DFT results

Rh4SnSb12 (Im-3, #204), (3 0 1)-oriented surface / r2SCAN / surface energy 0.81 J/m²
Hf2ZrCo9 (R-3m, #166), (02-21)-oriented surface / r2SCAN / surface energy 2.36 J/m²
ZnCrF5 (C2/c, #15), (1 1 0)-oriented surface / r2SCAN+U (remark: perhaps lowered by a distortion) / surface energy 0.53 J/m²
Cu2CdO4 (I4_1/a, #88), (1 1 0)-oriented surface / r2SCAN (remark: may be polar) / surface energy 1.46 J/m²